Calculations on the reaction Cu(acac)* → Cu* + acac* on Cu(111) (acac: acetylacetonate) with r2SCAN+rVV10//rev-vdW-DF2 (remark: the same calculation in rev-vdW-DF2 missed its lab check) yield an activation barrier from the adsorbed reactant of 0.65 eV.
With r2SCAN+rVV10, we obtain for a 3-atom Re cluster on bare α-Al2O3(0001) (lowest form found, unreacted with the surface) (remark: this method missed its lab check) a binding energy per atom against isolated adatoms (positive if bound) of 2.43 eV, an energy to detach one atom as an isolated adatom of 3.41 eV, an energy per atom relative to the bulk metal of 3.83 eV and a binding energy per atom against free atoms (positive if bound) of 4.12 eV.
With DFT (r2SCAN), we obtain for an O atom (bonded to 2 In and 2 Zn; 3.18 Å from the defect) at an O vacancy (charge +2; the missing O was bonded to 2 In, 1 Ga and 1 Zn; nearest metals Zn at 1.8 Å, Ga at 2.5 Å, In at 2.6 Å, In at 2.7 Å and Zn at 3.5 Å) in amorphous In-Ga-Zn oxide (In:Ga:Zn = 4:2:3) (remark: not checked against measurements; a learned potential made the glass; the structure isn't a minimum in HSE06; without the cell's charged background, about 0.2 eV higher per unit of positive charge; with the core hole its sign may differ) an initial-state O 1s binding-energy shift (relative to its element's mean in the defect-free film) of 0.06 eV and an initial-state O 1s binding-energy shift (relative to the same atom without the defect) of -0.05 eV.
With r2SCAN+rVV10, we obtain for wurtzite Al₀.₇₅Sc₀.₂₅N with 2.08% In on the cation sublattice (stress-free, one quasi-random Al35Sc12InN48 cell) a mean Bader charge of Al of 2.49 e, a mean Bader charge of Sc of 1.88 e, a mean Bader charge of In of 1.52 e and a mean Bader charge of N of -2.32 e.
Calculations on gaseous GaHI (name: hydridoiodogallium) with ωB97X-D3(BJ) yield a Ga-H distance of 1.595 Å, a Ga-I distance of 2.486 Å and a H-Ga-I angle of 117 degrees.
With r2SCAN on HSE06 geometries, we obtain for Cu substituting for Ti in anatase TiO₂ (charge +1, spin 2, about Cs symmetry, nucleus: Ti with 6 O at 1.84 to 2.28 Å, 3.32 Å from the atom with the most spin) (remark: a lower, rearranged state exists) a net spin on the atom (in its Voronoi cell) of -0.041 electrons.
Calculations on NiCl₂ on Ni-terminated delta-Ni₂Si(100) (axes b < a < c) with RPBE//rev-vdW-DF2 (remark: the same calculation in rev-vdW-DF2 missed its lab check) yield an adsorption energy (negative if bound) of -2.74 eV and a formation energy (against Ni(s), HCl(g) and H2(g)) of -1.78 eV.
Calculations on cleavage of the bond between Ti and the CH₃CH(CH₂)CH₃ ligand in Ti(CH₃CH(CH₂)CH₃)I3* giving TiI₃* and CH₃CH(CH₂)CH₃* on Al-terminated γ-TiAl(110) with rev-vdW-DF2 yield a Ti-C distance in the transition state (breaking bond) of 3.10 Å, a magnitude of the transition state's imaginary frequency (rigid slab) of 55 cm-1, a net Bader charge on the adsorbate in the transition state of -1.53 e and a zero-point correction to the forward barrier of -0.01 eV.